DFT results

r2SCAN predicts that P substituting for S (site 1 of 3) in Cu2SnS3 (Cc) (16.7% P) has a lattice constant a of 6.637 Å, a lattice constant b of 11.46 Å, a lattice constant c of 6.666 Å, a mean distance from the doped site to its 4 nearest neighbours of 2.362 Å and a change in volume per atom of -0.408 %.